DFT results

Compound; Space group; System; Functional; Remark; Result
orthorhombic ordered Hg0.5Zn0.5S0.5Se0.5; P222_1, #17; -; DD-RSH-CAM; -; "computed max. energy gap near E_F 1.432 eV; computed gap between the highest occupied and lowest unoccupied levels 1.432 eV"
Zn7S6Te; Cm; -; PBEsol; -; "computed max. energy gap near E_F 1.036 eV; computed gap between the highest occupied and lowest unoccupied levels 1.036 eV"
NiBF5; C2/c; -; PBEsol; "not the ground state; doubtful"; computed max. energy gap near E_F 2.281 eV
fergusonite LuNbO4; C2/c, #15; Sb at the Lu position, 1 in 4; SG4; -; "computed max. energy gap near E_F 2.231 eV; computed gap between the highest occupied and lowest unoccupied levels 2.231 eV"
SrBeF4; P21/c; Li substituting for Be, 1 in 8; HSEsol; -; "computed max. energy gap near E_F 6.173 eV; computed gap between the highest occupied and lowest unoccupied levels 2.870 eV; total spin magnetic moment of the cell 1 μB; largest local spin magnetic moment μ_spin 0.545 μB"
triclinic Y6NiBr10 (yttrium nickel bromide); P-1, #2; Te at the Br position (site 4 of 5), 1 in 20; r2SCAN; doubtful; computed max. energy gap near E_F 0.314 eV
HfSiC2; Pmc21; neutral Si-on-Hf antisite, 32-atom cell; HSE06; -; "computed max. energy gap near E_F 1.105 eV; computed gap between the highest occupied and lowest unoccupied levels 1.105 eV"
monoclinic Mn2GeBr6; C2/m, #12; Fe at the Mn position, 1 in 8; HSE06; -; "computed max. energy gap near E_F 3.463 eV; computed gap between the highest occupied and lowest unoccupied levels 3.463 eV; total spin magnetic moment of the cell 39 μB; largest local spin magnetic moment μ_spin 4.562 μB"